Relaxed structures from a DFT study of P on B's site at the B core of the 30° Shockley partial in BAs (F-43m)

They can include metastable forms and reference structures, such as a clean host or a free molecule. Learned potentials proposed many of the starting structures, and made any amorphous part.

The defect in the dipole's cell (As288B287P, charge +1, net moment 1 μB), relaxed in r2SCAN:
576
Lattice="18.0959 -16.6167 0.8433 17.1672 16.6167 -0.6945 0 0 13.5337" pbc="T T T"
As 10.554 7.943 -0.267
B 12.529 8.628 -0.168
B 24.256 8.645 -0.211
B 14.576 3.103 -0.057
As 14.526 5.174 -0.114
As 20.393 5.182 -0.093
B 16.481 5.865 -0.092
B 22.331 5.882 -0.139
As 16.465 7.936 -0.104
As 22.316 7.944 -0.146
B 18.419 8.626 -0.099
As 12.55 10.71 -0.148
As 18.427 10.697 -0.076
B 14.524 11.393 -0.084
B 20.379 11.386 -0.095
As 18.504 2.414 -0.021
B 20.437 3.114 -0.049
As 14.577 13.468 -0.016
As 20.408 13.458 -0.04
B 16.548 14.167 0.009
As 10.888 -0.382 0.143
As 16.663 -0.352 0.086
B 12.792 0.329 0.079
B 18.59 0.343 0.065
B 22.646 -2.413 0.218
B 10.935 -2.466 0.252
As 24.709 -5.862 0.378
B 9.052 -5.289 0.403
As 9.044 -3.263 0.395
As 26.685 -3.03 0.413
As 7.091 -5.926 0.501
B 26.686 -5.145 0.472
B 5.183 -2.469 0.611
As 5.244 -0.369 0.749
B 28.718 -2.432 0.767
B 3.35 0.348 0.825
As 34.775 -0.355 0.974
B 32.86 0.358 1.02
As 3.551 2.431 1.007
As 29.044 -0.375 1.1
B 5.558 3.104 1.084
As 5.598 5.183 1.157
B 29.156 3.206 1.281
As 29.153 5.263 1.319
B 7.583 5.848 1.319
As 27.186 2.709 1.445
B 25.246 5.92 1.445
B 9.567 8.651 1.391
As 9.645 2.358 1.496
As 11.564 5.164 1.495
As 23.315 5.203 1.541
As 13.518 7.939 1.54
As 25.239 7.971 1.452
As 21.424 2.425 1.645
B 11.605 3.085 1.563
B 23.348 3.136 1.58
As 17.467 5.175 1.61
B 13.528 5.862 1.558
B 19.413 5.868 1.599
As 19.395 7.935 1.588
B 15.482 8.627 1.583
B 21.341 8.625 1.558
As 15.497 10.702 1.609
As 21.343 10.688 1.578
B 17.459 11.393 1.626
As 25.206 -0.384 1.726
B 21.521 0.354 1.729
As 15.573 2.411 1.66
B 17.516 3.105 1.659
As 17.502 13.467 1.688
B 19.458 14.164 1.679
B 17.757 -13.472 1.845
As 8.077 -0.561 1.843
As 13.752 -0.361 1.798
As 19.59 -0.35 1.761
B 9.889 0.309 1.811
B 15.68 0.34 1.767
As 15.8 -14.169 1.852
As 17.803 -11.4 1.906
B 19.765 -10.714 1.924
As 19.779 -8.64 1.949
B 15.872 -7.941 1.945
As 15.851 -5.874 1.933
B 17.798 -5.185 1.922
As 11.911 -3.139 1.945
As 17.749 -3.114 1.873
B 13.838 -2.432 1.883
B 19.693 -2.421 1.87
B 13.93 -10.688 1.956
As 13.925 -8.626 1.975
B 21.744 -7.957 1.992
As 21.731 -5.881 1.974
B 11.947 -5.207 1.988
B 23.695 -5.194 2.037
As 23.641 -3.121 1.966
B 25.608 -2.414 2.027
As 25.695 -8.669 2.139
B 10.026 -7.978 2.075
As 10.017 -5.929 2.082
B 8.067 -2.564 2.093
As 27.679 -5.866 2.21
B 6.118 -5.248 2.218
P 27.184 0.539 2.18
As 6.13 -3.195 2.257
B 29.666 -5.213 2.379
B 6.336 0.314 2.443
As 29.717 -3.137 2.462
B 31.716 -2.447 2.53
As 2.385 -0.359 2.501
B 0.467 0.351 2.549
As 31.927 -0.358 2.707
B 30.05 0.36 2.803
As 6.556 2.381 2.774
As 30.091 2.468 2.931
B 28.173 5.93 3.039
B 8.578 3.025 3.092
As 8.579 5.133 3.056
As 26.204 5.315 3.141
As 10.555 7.944 3.118
B 26.194 3.3 3.161
B 10.554 5.848 3.151
B 22.338 5.879 3.246
As 22.319 7.942 3.237
B 12.529 8.63 3.218
B 24.264 8.633 3.174
As 12.548 10.713 3.243
As 12.621 2.397 3.303
As 24.31 2.467 3.277
B 14.572 3.101 3.327
B 20.444 3.112 3.336
As 14.524 5.173 3.27
As 20.398 5.18 3.29
B 16.48 5.864 3.292
As 16.464 7.936 3.279
B 18.419 8.627 3.284
As 18.429 10.698 3.307
B 14.522 11.395 3.304
B 20.382 11.389 3.288
As 20.417 13.461 3.341
B 18.609 0.344 3.447
B 24.333 0.376 3.418
As 18.509 2.414 3.362
As 14.571 13.47 3.378
B 16.543 14.167 3.399
As 18.708 -14.176 3.524
B 20.684 -13.479 3.55
As 10.826 -0.386 3.542
As 16.677 -0.352 3.467
As 22.447 -0.343 3.469
B 12.754 0.327 3.476
B 14.862 -13.458 3.573
As 14.888 -11.389 3.629
As 20.737 -11.407 3.617
B 16.838 -10.704 3.609
As 16.845 -8.634 3.633
B 18.8 -7.947 3.637
As 18.782 -5.876 3.624
B 14.87 -5.188 3.625
B 20.737 -5.19 3.646
As 14.825 -3.12 3.578
As 20.685 -3.118 3.59
B 10.925 -2.457 3.638
B 16.761 -2.423 3.552
B 22.633 -2.414 3.616
B 22.714 -10.728 3.68
As 11.006 -8.64 3.746
As 22.733 -8.646 3.701
B 12.948 -7.946 3.68
As 12.931 -5.884 3.67
B 24.708 -7.961 3.797
As 24.71 -5.865 3.765
B 9.038 -5.247 3.791
As 9.017 -3.189 3.786
As 26.699 -3.047 3.812
As 7.092 -5.927 3.884
B 26.688 -5.153 3.854
B 5.201 -2.47 3.992
B 28.736 -2.408 4.14
As 5.315 -0.381 4.114
B 3.395 0.341 4.19
B 27.222 0.558 4.198
As 34.758 -0.355 4.383
As 29.016 -0.338 4.447
B 32.839 0.357 4.441
As 3.56 2.426 4.384
B 5.561 3.102 4.459
As 5.6 5.182 4.537
As 27.216 2.549 4.746
B 29.142 3.2 4.652
As 29.15 5.248 4.699
B 7.584 5.848 4.701
B 9.566 8.654 4.776
As 9.625 2.351 4.88
B 11.595 3.079 4.948
As 11.56 5.16 4.879
As 23.313 5.203 4.935
B 13.526 5.858 4.941
B 25.242 5.926 4.865
As 13.517 7.936 4.924
As 25.238 7.974 4.856
B 21.34 8.624 4.941
As 25.489 -0.299 5.04
As 15.576 2.411 5.041
As 21.421 2.425 5.039
B 17.518 3.106 5.041
B 23.346 3.136 4.98
As 17.468 5.175 4.992
B 19.414 5.867 4.981
As 19.394 7.934 4.97
B 15.482 8.625 4.966
As 15.499 10.699 4.992
As 21.34 10.686 4.962
B 17.461 11.391 5.009
B 15.687 0.34 5.141
B 21.5 0.353 5.147
As 17.506 13.465 5.069
B 19.463 14.163 5.059
As 15.794 -14.169 5.248
B 17.753 -13.471 5.234
As 13.764 -0.36 5.169
As 19.579 -0.35 5.166
B 9.806 0.3 5.214
As 17.801 -11.399 5.293
B 13.924 -10.691 5.338
B 19.764 -10.711 5.31
As 19.781 -8.636 5.334
B 15.87 -7.942 5.329
As 15.85 -5.875 5.318
B 17.797 -5.185 5.307
As 11.914 -3.14 5.323
As 17.747 -3.115 5.258
As 23.671 -3.089 5.349
B 13.841 -2.432 5.263
B 19.69 -2.422 5.259
As 13.924 -8.629 5.359
B 21.747 -7.95 5.377
As 21.739 -5.871 5.358
B 11.948 -5.208 5.368
B 23.706 -5.173 5.419
B 25.642 -2.361 5.398
As 25.695 -8.669 5.524
B 10.026 -7.978 5.455
As 10.018 -5.931 5.453
B 8.049 -2.56 5.526
As 27.676 -5.862 5.598
B 6.115 -5.252 5.602
As 6.12 -3.201 5.649
B 29.659 -5.197 5.767
As 8.05 -0.556 5.809
B 6.247 0.329 5.848
As 29.698 -3.114 5.854
B 31.694 -2.436 5.92
As 2.409 -0.36 5.869
B 0.495 0.351 5.921
As 31.82 -0.344 6.117
B 29.878 0.391 6.218
As 6.535 2.388 6.162
As 30.043 2.472 6.324
As 8.575 5.132 6.442
B 28.175 5.915 6.42
B 8.572 3.026 6.478
B 26.254 3.134 6.53
As 26.239 5.215 6.514
B 10.553 5.847 6.534
As 10.554 7.944 6.501
B 22.331 5.881 6.631
As 22.316 7.944 6.621
B 12.529 8.63 6.599
B 24.256 8.647 6.558
As 12.548 10.713 6.621
As 12.627 2.398 6.684
As 18.504 2.414 6.747
As 24.338 2.448 6.659
B 14.576 3.103 6.709
B 20.438 3.114 6.722
As 14.526 5.174 6.653
As 20.393 5.182 6.675
B 16.481 5.865 6.675
As 16.465 7.936 6.663
B 18.419 8.626 6.667
As 18.428 10.697 6.691
B 14.524 11.395 6.682
B 20.379 11.386 6.672
As 20.408 13.458 6.727
As 22.545 -0.34 6.825
B 12.791 0.329 6.846
B 18.589 0.343 6.835
B 24.492 0.39 6.759
As 14.575 13.469 6.751
B 16.548 14.167 6.775
As 18.717 -14.176 6.905
B 20.69 -13.48 6.929
B 16.756 -2.424 6.937
As 10.888 -0.382 6.91
As 16.663 -0.353 6.854
B 14.834 -13.464 6.962
As 14.878 -11.393 7.014
As 20.74 -11.407 6.998
B 16.832 -10.706 6.994
As 16.844 -8.635 7.016
B 18.8 -7.946 7.021
As 18.785 -5.874 7.007
B 14.867 -5.189 7.009
B 20.742 -5.184 7.029
As 14.82 -3.12 6.962
As 20.696 -3.111 6.971
B 10.934 -2.465 7.019
B 22.65 -2.409 6.994
B 22.716 -10.73 7.062
As 11.001 -8.647 7.129
As 22.735 -8.645 7.084
B 12.944 -7.95 7.063
As 12.926 -5.886 7.054
As 24.71 -5.859 7.148
B 24.708 -7.957 7.18
B 9.052 -5.289 7.17
B 26.682 -5.138 7.24
As 9.043 -3.263 7.162
As 26.689 -3.025 7.197
As 7.091 -5.926 7.267
B 5.183 -2.469 7.377
B 28.708 -2.377 7.542
As 5.245 -0.369 7.516
B 3.351 0.348 7.592
As 34.774 -0.356 7.74
B 32.862 0.356 7.789
As 3.552 2.431 7.774
As 28.855 -0.297 7.923
B 5.558 3.105 7.851
As 5.598 5.184 7.924
B 29.115 3.192 8.062
As 29.142 5.241 8.09
B 7.583 5.85 8.086
B 25.245 5.922 8.213
As 25.239 7.97 8.218
B 9.567 8.655 8.157
As 9.645 2.358 8.263
As 27.182 2.528 8.256
B 11.605 3.086 8.33
As 11.564 5.164 8.261
As 23.316 5.202 8.308
B 13.528 5.862 8.324
As 13.518 7.94 8.306
B 15.482 8.628 8.35
B 21.34 8.625 8.325
As 21.343 10.688 8.344
As 15.573 2.411 8.427
As 21.427 2.425 8.413
B 17.516 3.106 8.425
B 23.35 3.136 8.352
As 17.467 5.175 8.377
B 19.412 5.868 8.366
As 19.395 7.935 8.355
As 15.497 10.702 8.375
B 17.459 11.393 8.393
B 19.458 14.163 8.445
As 19.594 -0.349 8.528
As 25.396 -0.295 8.523
B 15.679 0.34 8.533
B 21.524 0.353 8.498
As 17.502 13.467 8.454
As 15.799 -14.17 8.621
B 17.756 -13.471 8.612
As 17.749 -3.114 8.639
B 13.838 -2.432 8.65
B 19.694 -2.42 8.637
As 8.077 -0.561 8.612
As 13.752 -0.36 8.565
B 9.889 0.309 8.578
As 17.802 -11.4 8.673
B 13.918 -10.693 8.724
B 19.765 -10.712 8.691
As 13.922 -8.631 8.742
As 19.781 -8.638 8.716
B 15.869 -7.942 8.712
As 15.851 -5.875 8.7
As 21.737 -5.874 8.741
B 17.798 -5.184 8.689
As 11.911 -3.139 8.712
As 23.663 -3.097 8.734
B 10.025 -7.977 8.842
B 21.746 -7.952 8.759
As 10.017 -5.929 8.849
B 11.947 -5.207 8.755
B 23.699 -5.176 8.803
B 25.615 -2.359 8.789
As 25.696 -8.667 8.906
B 8.067 -2.564 8.86
B 27.165 0.574 8.936
As 27.679 -5.861 8.975
B 6.118 -5.247 8.984
As 6.129 -3.194 9.024
B 29.664 -5.199 9.143
As 29.71 -3.119 9.215
B 6.336 0.314 9.21
B 31.712 -2.442 9.293
As 2.385 -0.359 9.267
B 0.468 0.351 9.313
As 31.907 -0.356 9.46
B 30.033 0.354 9.536
As 6.556 2.381 9.541
As 30.087 2.458 9.688
As 8.579 5.133 9.823
B 28.168 5.931 9.8
B 8.578 3.025 9.858
B 26.201 3.296 9.9
As 26.206 5.3 9.896
B 10.554 5.848 9.917
As 10.555 7.945 9.884
B 24.263 8.634 9.938
As 24.321 2.463 10.042
As 14.524 5.173 10.037
B 22.336 5.881 10.01
As 16.464 7.937 10.046
As 22.319 7.943 10.003
B 12.528 8.631 9.983
As 12.547 10.715 10.003
As 12.621 2.397 10.07
As 18.509 2.415 10.128
B 14.572 3.101 10.094
B 20.443 3.113 10.1
As 20.397 5.181 10.056
B 16.479 5.865 10.059
B 18.419 8.627 10.05
As 18.429 10.699 10.073
B 14.522 11.396 10.069
B 20.382 11.389 10.055
As 14.571 13.471 10.137
As 20.417 13.461 10.108
As 16.676 -0.351 10.232
As 22.47 -0.337 10.223
B 12.754 0.327 10.242
B 18.607 0.344 10.211
B 24.352 0.374 10.153
B 16.543 14.167 10.164
As 18.709 -14.176 10.29
B 14.853 -13.459 10.338
B 20.684 -13.479 10.316
As 14.825 -3.12 10.344
B 16.761 -2.423 10.318
As 10.826 -0.385 10.308
As 14.885 -11.391 10.394
As 20.737 -11.406 10.383
B 16.836 -10.704 10.375
B 22.714 -10.727 10.446
As 16.845 -8.634 10.399
B 12.946 -7.945 10.446
B 18.8 -7.946 10.403
As 12.931 -5.884 10.436
As 18.784 -5.875 10.39
B 14.87 -5.188 10.391
B 20.738 -5.186 10.412
As 20.69 -3.115 10.355
B 10.925 -2.457 10.405
B 22.636 -2.407 10.376
As 11.005 -8.642 10.51
As 22.734 -8.644 10.467
As 24.712 -5.86 10.529
B 24.708 -7.957 10.563
B 9.038 -5.247 10.557
B 26.688 -5.143 10.618
As 9.017 -3.189 10.553
As 26.702 -3.037 10.564
As 7.092 -5.927 10.651
B 5.2 -2.47 10.759
B 27.229 0.569 10.762
B 28.735 -2.397 10.899
As 5.315 -0.381 10.882
B 3.395 0.341 10.956
As 34.757 -0.356 11.146
As 28.986 -0.322 11.164
B 32.839 0.357 11.186
As 3.56 2.426 11.151
B 5.561 3.102 11.226
As 5.6 5.182 11.303
B 29.136 3.205 11.401
As 27.218 2.521 11.467
As 29.15 5.248 11.457
B 7.585 5.848 11.468
B 9.566 8.654 11.542
As 9.625 2.351 11.647
As 11.56 5.16 11.646
B 25.241 5.928 11.612
As 25.238 7.975 11.62
B 11.595 3.079 11.715
B 23.342 3.139 11.73
As 23.312 5.205 11.698
B 13.526 5.859 11.708
B 19.413 5.868 11.748
As 13.517 7.937 11.689
As 19.394 7.935 11.737
B 15.482 8.625 11.733
B 21.339 8.624 11.707
As 21.34 10.686 11.729
As 25.521 -0.284 11.767
As 15.576 2.411 11.808
As 21.42 2.427 11.801
B 17.517 3.106 11.807
As 17.468 5.175 11.759
As 15.499 10.7 11.757
B 17.461 11.391 11.776
As 17.506 13.465 11.835
B 19.463 14.163 11.826
As 13.764 -0.36 11.935
As 19.578 -0.35 11.927
B 15.687 0.34 11.908
B 21.497 0.355 11.891
As 15.795 -14.169 12.006
B 17.754 -13.471 11.999
As 17.747 -3.115 12.024
B 13.841 -2.432 12.029
B 19.689 -2.421 12.021
B 9.806 0.3 11.981
As 17.801 -11.399 12.057
B 13.923 -10.688 12.102
B 19.765 -10.711 12.076
As 13.924 -8.628 12.124
As 19.781 -8.636 12.1
B 15.87 -7.941 12.095
B 21.747 -7.95 12.143
As 15.851 -5.874 12.084
As 21.74 -5.871 12.123
B 11.949 -5.207 12.134
B 17.797 -5.185 12.073
As 11.914 -3.139 12.09
As 23.675 -3.087 12.108
B 25.639 -2.347 12.146
B 10.025 -7.977 12.219
As 10.018 -5.93 12.22
B 23.706 -5.171 12.183
As 25.696 -8.669 12.288
B 8.049 -2.56 12.293
As 27.676 -5.862 12.359
B 6.115 -5.252 12.369
As 6.12 -3.201 12.416
B 29.66 -5.203 12.53
As 29.705 -3.12 12.596
As 8.05 -0.556 12.577
As 2.408 -0.36 12.636
B 6.246 0.329 12.615
B 31.698 -2.44 12.683
B 0.493 0.351 12.686
As 31.835 -0.348 12.868
B 29.895 0.406 12.905
As 6.535 2.388 12.929
As 30.05 2.48 13.062
B 8.572 3.026 13.245
B 26.242 3.142 13.227
As 8.575 5.132 13.208
B 28.179 5.918 13.177
As 26.237 5.232 13.267
B 10.553 5.846 13.301
As 24.329 2.454 13.413
B 24.472 0.396 13.457
As 12.627 2.398 13.451
As 22.523 -0.341 13.575
As 18.717 -14.176 13.671
B 14.841 -13.463 13.724
B 20.69 -13.48 13.696
As 14.821 -3.12 13.729
As 20.692 -3.113 13.735
B 16.757 -2.423 13.703
As 14.881 -11.391 13.776
As 20.74 -11.407 13.764
B 16.834 -10.705 13.759
B 22.716 -10.73 13.828
As 16.844 -8.634 13.782
As 22.735 -8.646 13.85
B 12.946 -7.948 13.829
B 18.8 -7.947 13.787
As 12.927 -5.885 13.82
As 18.784 -5.875 13.773
B 14.867 -5.188 13.775
B 20.741 -5.186 13.794
As 11.002 -8.643 13.893
B 24.709 -7.959 13.946
